{"compound": "amorphous InGaZnO4", "system": "O atom (neighbours Ga at 1.90 Å (which has 4 O), In at 2.13 Å (5 O), In at 2.14 Å (5 O); 2.67 Å from the defect) at an O vacancy (charge 0; the missing O was bonded to 1 In, 1 Ga and 1 Zn; nearest metals In at 1.8 Å, Zn at 1.9 Å, Ga at 2.3 Å, In at 2.9 Å and In at 3.5 Å)", "method": "HSE06 ΔSCF on r2SCAN geometries", "remark": "not checked against measurements; a learned potential made the glass", "core-electron binding energy shift ΔCEBE of O 1s from the O mean in the defect-free film [eV]": 0.34}